H transfer from NH3* to Me-amd* to form HMe-amd* and NH2* on Ru(0001), HMe-amd: N,N'-dimethylacetamidine, Me-amd: N,N'-dimethylacetamidinate by optB88-vdW//rev-vdW-DF2 (remark: the same calculation in rev-vdW-DF2 missed its lab check) => activation energy relative to the separately adsorbed reactants 0.78 eV
(100) HfF4, reaction Hf* + 4 F* + 4 SiH4(g) → Hf vacancy + HfH4(g) + 4 SiH3F(g) at a top Hf atom (originally bonded to 6 F), periodic surface cell, 1.52 nm² in area by RPBE//r²SCAN+rVV10 (remark: r2SCAN+rVV10 missed its lab check on which materials etch) => ΔE_overall per atom removed 5.85 eV
thermal ALD of rhodium films on Rh(211) from the β-diketonate precursor Rh(acac)(CO)2 with NH3 as the second reactant, doses: 10 Pa for 2 s then 100 Pa for 10 s, with 5 s purges, acac: acetylacetonate by a mean-field microkinetic model on rev-vdW-DF2 (worse than guessing on published processes) (remark: this model missed its lab check; every site acts as a step edge in the model; the precursor already loosens a ligand as it lands; the model has no sink for the precursor's carbon, so any that stays limits growth; saturation is unsure, as dense layers rebuild the surface; self-limited growth) => net areal density of Rh atoms added per cycle at 400 °C 3.0 atoms/nm²
BMe3 adsorbed on hydroxylated anatase TiO2(001), with 4.7 terminal OH per nm², molecular adsorption, coverage 0.78 nm⁻² by r²SCAN+rVV10 (remark: the real surface's reconstruction is left out) => shortest B-O bond length between adsorbate and surface 1.71 Å, largest Δr(B–C) upon adsorption 0.047 Å
amorphous InGaZnO4, Ga atom (bonded to 4 O at 1.82 to 1.87 Å) (the lower in coupling of 2 such), defect-free, quenched sample 7 by HSE06 on r²SCAN geometries (remark: such values missed their lab check; a learned potential made the glass) => NQCC C_Q for Ga-71 7.5 MHz
the gas-phase reaction B(OMe)3 + H2O → B(OH)(OMe)2 + MeOH by r²SCAN-D4//PBE0-D3(BJ) (remark: not checked against measurements) => 298 K reaction enthalpy 4.9 kJ/mol
dissociation of adsorbed AlClI into adsorbed AlCl and I on the Al/Ir-terminated IrAl(110) surface by r²SCAN+rVV10//rev-vdW-DF2 (remark: this method puts whole depositions too far uphill) => Δ_rE for separately adsorbed species -0.60 eV
aqueous SiH(SiH3)2-H + HF2⁻ reaction (Si-H cleavage, Si cluster model), extra explicit waters: 6, etchant: 1 M, mechanism: associative by ωB97M-V/C-PCM//B3LYP-D4 (remark: this method missed its lab check) => Gibbs free energy of activation ΔG‡ at 25 °C for the greatest climb from the reactants or any previously reached minimum 87.0 kJ/mol, decadic logarithm of the Eyring–Polanyi rate per bond in s⁻¹ at 25 °C with etchant at 1 mol dm⁻³ -2.4
dissociative attachment process e + PH2 → H⁻ + PH in the gas phase by ωB97M-V//ωB97X-D3(BJ) (remark: not checked against measurements) => thermodynamic threshold energy at 0 K 2.54 eV
regular network O atom close to the interface of amorphous HfO2 on amorphous InGa3Zn2O8, 0.7 Å into the amorphous InGa3Zn2O8 from interface 1, total charge +1, reaction: O-H → H on another O, sought towards the channel's middle by r²SCAN + transition-state theory with a kT/h prefactor (remark: one path at one site in one model; not checked against measurements) => lg(k_f/s⁻¹), ZPE-corrected, at 125 °C 5.8, lg(k_f/s⁻¹), ZPE-corrected, at 400 °C 9.0, decadic logarithm of the ZPVE-corrected rate constant of the reverse reaction in s⁻¹ at 125 °C 7.3, decadic logarithm of the ZPVE-corrected rate constant of the reverse reaction in s⁻¹ at 400 °C 9.8
perovskite phase of BaSnO3, (111) film at 0% biaxial strain, space group Pm-3m by HSE06 on r²SCAN+rVV10 geometries (remark: not checked against measurements) => theoretical bandgap 2.63 eV
an N dangling bond (backed by two Si and one Ga) near the interface of Si3N4 on the polar faces of Al0.25Ga0.75N, 1.1 Å into the amorphous Si3N4 from interface 1, the metal face, (0001), of Al0.25Ga0.75N against Si3N4 by HSE06 hybrid DFT (remark: one site in one model) => total spin moment in charge state +1 0.00 μB, shortest bond length of the N atom, to N, charge state +1 1.524 Å, Q(N) from IAO analysis, charge state +1 -0.63 e
magnesium aluminate spinel, Cu_Mg by HSE06 hybrid DFT (remark: this method missed its lab check on levels) => PL FWHM (300 K, hole capture, initial charge -1) 0.74 eV
clean Mo(110) surface, I atom (bonded to Hf, and to 3 Mo of the surface; one of 3 alike) of intact adsorbed HfI4, surface coverage 0.89 nm⁻² by PBEsol ΔSCF on r²SCAN+rVV10 geometries (remark: not checked against measurements; partly dissociated, with a bond stretched by over 18%) => I 3d5/2 CLS vs. Hf-bonded I in gas-phase HfI4 (WF of the adsorbate-free surface added) -1.04 eV
4H-silicon carbide (P63mc, #186), Y_C, 4H structure, yttrium shifted off the quasicubic carbon site to an interstitial-like position next to the vacancy, charge state +3 by r2SCAN meta-GGA => yttrium–silicon separation for the 3rd to 4th closest Si atoms in the combined coordination environment of Y and its starting site 2.75 Å, k_stretch(Y–Si) for the 3rd–4th closest Si to Y among those adjacent to it or to its initial site 6.5 eV/Å²
the gas-phase dissociative electron attachment e⁻ + C2H3Cl → C2H3⁻ + Cl, parent molecule: chloroethylene by r²SCAN-D4//ωB97X-D3(BJ) (remark: not checked against measurements) => thermodynamic threshold energy at 0 K 3.45 eV
(001) CuCl2, ligand transfer Cl* + Zn(C2H5)2 → C2H5* + ZnCl(C2H5), which hands C2H5 to a top Cu atom (originally bonded to 4 Cl), periodic surface cell, 1.67 nm² in area by HSE06-D3(BJ)//r²SCAN+rVV10 (remark: not checked against measurements; a lower magnetic state may exist; the product has a lower form) => reaction energy at infinite separation of both reactants and products 1.10 eV
F⁻ + ScCl2⁺ ion-pair channel of gas-phase ScFCl2 under electron impact by PBE0-D3(BJ)//ωB97X-D3(BJ) (remark: not checked against measurements) => thermodynamic threshold energy at 0 K 10.48 eV
Ir self-diffusion along the coincidence interface of Ir(111) with N-terminated WC-type TaN(0001), 16:13 heterointerface supercell, azimuthal angle 13.9°, misfit strain of 2.7% and 2.7% accommodated in TaN by DFT (PBEsol) (remark: the same calculation in r2SCAN missed its lab check; an idealized interface) => Ir vacancy formation energy 0.90 eV, Ir self-interstitial formation energy -0.07 eV
interstitial P at the Σ7 (321)[-111] symmetric tilt grain boundary in bcc W, one P atom per 0.38 nm² of boundary, pulled along its normal at 0 K with the lateral lattice held, 60-site bicrystal 5.5 Å across at its narrowest with boundaries 13 Å apart by RPBE (remark: not checked against measurements; usually a few % past an instability) => theoretical tensile strength (peak normal stress) 27.7 GPa
B4C (boron carbide) (Cm, #8), W_i by DD-RSH-CAM (remark: a lower state may be missing; a charge may not be stable; this method missed its lab check on levels) => emission FWHM at 300 K for electron capture in charge state +1 0.28 eV
isolated system of one neutral beryllium atom and one neutral nitrogen atom, ΔE = E_pair − ΣE_atom, lowest electronic state identified by scalar-relativistic MP2 (remark: not checked against measurements) => pair potential V(r) at r = 0.25 Å 470.6 eV, pair potential V(r) at r = 0.3 Å 312.0 eV, pair potential V(r) at r = 0.35 Å 215.2 eV, pair potential V(r) at r = 0.4 Å 154.1 eV, pair potential V(r) at r = 0.45 Å 114.2 eV, pair potential V(r) at r = 0.5 Å 87.29 eV
Ga2O3 with an amorphous structure, O atom (bonded to 3 Ga; 2.40 Å from the defect) at an O vacancy holding two H (charge 0; as two H on metals; the missing O was bonded to 3 Ga; nearest metals Ga at 1.6 Å, Ga at 1.8 Å, Ga at 2.7 Å, Ga at 2.8 Å and Ga at 3.4 Å) by r2SCAN meta-GGA (remark: such values missed their lab check; a learned potential made the glass) => ¹⁷O NMR quadrupolar coupling parameter C_Q 5.87 MHz, electric field gradient asymmetry parameter 0.18
structurally rearranged amorphous Si3N4 surface bearing NH2 and NH groups, one impact of a neutral 25 eV Ar atom, incident along the normal, aimed at a point 0.1 Å from the middle of the widest gap between the top atoms, on a line that passes 1.87 Å from H 2.1 Å below the top and 0.54 Å from N 3.1 Å below the top, slab at 0 K, at the moment of the greatest force on the projectile by PBEsol on r²SCAN geometries (remark: not checked against measurements; one trajectory, not a mean; a learned potential made the glass) => relative potential energy (reference: substrate at rest, projectile far from the surface) 8.70 eV